DFT results

According to optPBE-vdW, Bi3AgS6 (space group P-1) (+1.6% [010] uniaxial strain) has a total energy per atom referenced to zero strain of 1.206 meV per atom and a σ (uniaxial, tension positive) of 0.969 GPa.

According to HSE06 hybrid DFT, Ru5TaSi4 (space group P4/mmm) (biaxial ε_∥ = -0.75%, (110) plane) (remark: doubtful) has a total energy per atom referenced to zero strain of 1.630 meV per atom.

At the r2SCAN+rVV10 level, beta-arsenic(III) telluride (biaxial ε_∥ = +0.8%, (0001) plane) shows a total energy per atom referenced to zero strain of 0.988 meV per atom and an average in-plane normal stress (+ tensile, − compressive) of 0.715 GPa.

According to MACE-MPA-0 (machine-learned potential), MgHg3ZnTe5 (space group R3m) (+1.2% uniaxial strain along [11-20]) has a total energy per atom referenced to zero strain of 0.610 meV per atom and a σ (uniaxial, tension positive) of 0.463 GPa.

According to DFT-LDA, Rb2NaP (space group P63/mmc) (+0.75% biaxial strain in the (0001) plane) has a total energy per atom referenced to zero strain of 0.447 meV per atom and an average in-plane normal stress (+ tensile, − compressive) of 0.306 GPa.

At the HISS level, Ni2Co2Ru (space group R-3m) (biaxial ε_∥ = +1.6%, (0001) plane) (remark: doubtful) shows a total energy per atom referenced to zero strain of 5.383 meV per atom and an average in-plane normal stress (+ tensile, − compressive) of 3.934 GPa.

According to r2SCAN+D3(BJ)-ATM, AlIn3P3As (space group Amm2) (biaxial ε_∥ = +1.2%, (010) plane) has a total energy per atom referenced to zero strain of 3.142 meV per atom and an average in-plane normal stress (+ tensile, − compressive) of 1.681 GPa.

At the r2SCAN meta-GGA level, spinel cadmium indium oxide (biaxial ε_∥ = +1.2%, (111) plane) shows a total energy per atom referenced to zero strain of 2.995 meV per atom and an average in-plane normal stress (+ tensile, − compressive) of 2.845 GPa.

According to GFN1-xTB (tight binding), SiSn (space group P-6m2) ((0001) in-plane biaxial strain of +1.6%, no out-of-plane cell relaxation) has a total energy per atom referenced to zero strain of 6.155 meV per atom and an average in-plane normal stress (+ tensile, − compressive) of 2.115 GPa.

At the rigid-ion Morse (force field) level, titanium orthosilicate (space group Cmmm) (shear strain of +4.5% between the [010] and [001] directions) shows a total energy per atom referenced to zero strain of 3.712 meV per atom and a stress in shear of 2.951 GPa.

At the MACE-MPA-0 (machine-learned potential) level, strontium scandate (space group Ama2) (biaxial ε_∥ = +1%, (010) plane) shows a total energy per atom referenced to zero strain of 0.990 meV per atom and an average in-plane normal stress (+ tensile, − compressive) of 0.900 GPa.

At the B3LYP level, beta-lead(IV) oxide (biaxial ε_∥ = +0.5%, (110) plane) shows a total energy per atom referenced to zero strain of 0.793 meV per atom and an average in-plane normal stress (+ tensile, − compressive) of 1.246 GPa.

According to DFT (PBEsol), Cd2Cs2SSe2 (space group C2/m) (biaxial ε_∥ = +2%, (100) plane) has a total energy per atom referenced to zero strain of 3.040 meV per atom and an average in-plane normal stress (+ tensile, − compressive) of 0.724 GPa.

At the r2SCAN meta-GGA level, magnesia (+0.75% [111] uniaxial strain) shows a total energy per atom referenced to zero strain of 0.519 meV per atom and a σ (uniaxial, tension positive) of 2.735 GPa.

At the MACE-MPA-0 (machine-learned potential) level, B3N2P (space group Imm2) (biaxial ε_∥ = +2.4%, (100) plane) (remark: doubtful: it relaxed to a cell whose proportions differ from the given one's by over 8%) shows a total energy per atom referenced to zero strain of 15.07 meV per atom and an average in-plane normal stress (+ tensile, − compressive) of 12.57 GPa.

At the mBEEF level, Ba2BeN2 (space group I4/mmm) (+1.5% uniaxial strain along [100], other dimensions held) shows a total energy per atom referenced to zero strain of 1.000 meV per atom and a σ (uniaxial, tension positive) of 1.432 GPa.